a-In-Mg-Zn-O with an In:Mg:Zn atomic ratio of 3:1:2 | r2SCAN meta-GGA (remark: a learned potential made the glass; not checked against measurements) | share of linked metal-oxygen polyhedra that share a corner: 75 % | share of linked metal-oxygen polyhedra that share an edge: 24 % | share of linked metal-oxygen polyhedra that share a face: 1 %
amorphous Ga-Sn-Zn oxide (Ga:Sn:Zn = 1:2:4) | r2SCAN meta-GGA (remark: a learned potential made the glass; not checked against measurements) | share of linked metal-oxygen polyhedra that share a corner: 80 % | share of linked metal-oxygen polyhedra that share an edge: 19 % | share of linked metal-oxygen polyhedra that share a face: 0 %